Compound & Space group & Case & Theory & Result \\
\hline
In & I4/mmm & - & PW91 & basal-plane resistivity scaling figure of merit (ρ_0λ) 7.395 10⁻¹⁶ Ω m²; out-of-plane (c-axis) ρλ product 7.881 10⁻¹⁶ Ω m² \\
γ-CuTi & P4/nmm & at p = 1.5 GPa & GGA-PBEsol & basal-plane resistivity scaling figure of merit (ρ_0λ) 9.371 10⁻¹⁶ Ω m²; out-of-plane (c-axis) ρλ product 13.65 10⁻¹⁶ Ω m² \\
L10 PtZn & P4/mmm & - & GGA-PBE & basal-plane resistivity scaling figure of merit (ρ_0λ) 13.10 10⁻¹⁶ Ω m²; out-of-plane (c-axis) ρλ product 8.177 10⁻¹⁶ Ω m² \\
Ba2N & R-3m & -2.4% biaxial strain in the (0001) plane & GGA-PBEsol & basal-plane resistivity scaling figure of merit (ρ_0λ) 18.53 10⁻¹⁶ Ω m²; out-of-plane (c-axis) ρλ product 100.6 10⁻¹⁶ Ω m²; strain energy E_s 7.228 meV atom⁻¹; half-trace of the in-plane stress tensor (compression negative) -1.587 GPa \\
Pd & - & biaxially strained by -1% in the (001) plane & GGA-PBE & basal-plane resistivity scaling figure of merit (ρ_0λ) 4.232 10⁻¹⁶ Ω m²; out-of-plane (c-axis) ρλ product 4.253 10⁻¹⁶ Ω m²; strain energy E_s 1.274 meV atom⁻¹; half-trace of the in-plane stress tensor (compression negative) -1.309 GPa \\
hexagonal ScP2 & P6/mmm & - & r2SCAN+D3(BJ) & basal-plane resistivity scaling figure of merit (ρ_0λ) 6.091 10⁻¹⁶ Ω m²; out-of-plane (c-axis) ρλ product 15.75 10⁻¹⁶ Ω m² \\
hexagonal close-packed Ca & - & relaxed from Cmcm & DFT-LDA & basal-plane resistivity scaling figure of merit (ρ_0λ) 31.24 10⁻¹⁶ Ω m²; out-of-plane (c-axis) ρλ product 13.93 10⁻¹⁶ Ω m²; E − E_fcc 9.26 meV atom⁻¹ \\
TaMo2 & P-3m1 & on the lattice of WMo2 & GGA-PBEsol & basal-plane resistivity scaling figure of merit (ρ_0λ) 7.311 10⁻¹⁶ Ω m²; out-of-plane (c-axis) ρλ product 6.651 10⁻¹⁶ Ω m² \\
hcp Li & - & -3% axial strain in the [0001] direction & GGA-PBE & basal-plane resistivity scaling figure of merit (ρ_0λ) 9.822 10⁻¹⁶ Ω m²; out-of-plane (c-axis) ρλ product 9.181 10⁻¹⁶ Ω m² \\
Cu & - & biaxially strained by -1.5% in the (001) plane & DFT-LDA & basal-plane resistivity scaling figure of merit (ρ_0λ) 6.293 10⁻¹⁶ Ω m²; out-of-plane (c-axis) ρλ product 6.176 10⁻¹⁶ Ω m²; strain energy E_s 3.292 meV atom⁻¹; half-trace of the in-plane stress tensor (compression negative) -3.135 GPa \\
Al & - & +1.6% (111) biaxial strain, out-of-plane dimension fixed & r²SCAN & basal-plane resistivity scaling figure of merit (ρ_0λ) 5.268 10⁻¹⁶ Ω m²; out-of-plane (c-axis) ρλ product 5.348 10⁻¹⁶ Ω m²; strain energy E_s 5.350 meV atom⁻¹; half-trace of the in-plane stress tensor (compression negative) 3.212 GPa \\